First-principles data

| formula | symmetry | case | functional | result |
|---|---|---|---|---|
| ordered BaHf0.5Zr0.5Sn2O7 | C2 | - | mBJ | direction-averaged hole mass mh (harmonic mean) 2.362 m_0 |
| Mg2RhIn3 | Pmma | - | r²SCAN+D3(BJ)-ATM | density of states within about 0.4 eV of the Fermi energy 0.312 states/eV per atom |
| gamma′-Ni3Al | Pm-3m | In on the Al site, 25% In | v2-sregTM | density of states within about 0.4 eV of the Fermi energy 0.738 states/eV per atom; spin polarization around the Fermi energy -40.15 %; net spin magnetisation per cell 3.323 μB; maximum atom-resolved spin moment 0.302 μB |
| zinc blende GaN | - | F on the N site, 1 in 16 | DFT-r2SCAN | cell parameter a 4.523 angstrom; average nearest-neighbor distance at the 4-coordinate dopant site 2.239 angstrom; change in cell volume per atom 1.642 % |